VRh3 on SiGe(110)
functional: r2SCAN with HSE06 band edges
remark: this method failed its lab check
barrier height Φ_Bn: 0.78 eV
barrier height Φ_Bp: 0.26 eV

SiC(11−20) (4H structure)–Cu(001) interface
functional: r2SCAN+rVV10 with HSE06 band edges
barrier height Φ_Bn: 1.60 eV
experiment: Cu on SiC: Schottky barrier for electrons 1.3 eV (300 K, n-type, highest reported value)

6H-SiC(000-1)/Al interface
functional: r2SCAN with HSE06 band edges
remark: this method failed its lab check
barrier height Φ_Bn: 1.95 eV
barrier height Φ_Bp: 0.96 eV
experiment: Al on SiC (6H): Schottky barrier for electrons 0.25 eV (300 K, n-type, C face, I-V), Schottky barrier for holes 1.45 eV (p-type, C-V)

Si3N4(0001) (α-silicon nitride structure)–Ni(111) interface
functional: r2SCAN+rVV10 with HSE06 band edges
barrier height Φ_Bn: 3.82 eV